At the PBE0-D3(BJ)//ωB97X-D3(BJ) level, the ionizing electron–Cr(C6H6)(CO)2 collision in the gas phase that yields the Cr(CO)2 cation, a neutral C6H6 fragment and 2 free electrons (remark: not checked against measurements; a ground state's spin is unsure) shows a thermodynamic threshold energy at 0 K of 7.69 eV.

According to PBE0-D3(BJ)//ωB97X-D3(BJ), the dissociative attachment process e + NbCl5(C2H4) → Cl + NbCl4(C2H4)⁻ in the gas phase (remark: not checked against measurements) has a thermodynamic threshold energy at 0 K of -0.15 eV.

According to r2SCAN-D4//ωB97X-D3(BJ), electron-impact dissociative ionization of gaseous Pd(OH)(hfac) to neutral Pd(OH) and a rearranged hfac⁺ cation, with 2 electrons leaving (hfac: hexafluoroacetylacetonato) (remark: not checked against measurements) has a thermodynamic threshold energy at 0 K of 13.45 eV.

According to r2SCAN-D4//ωB97X-D3(BJ), the gas-phase dissociative ionization e⁻ + La(OH)(OiPr)2 → La(OiPr)2 + OH⁺ + 2 e⁻ (remark: not checked against measurements) has a thermodynamic threshold energy at 0 K of 17.93 eV.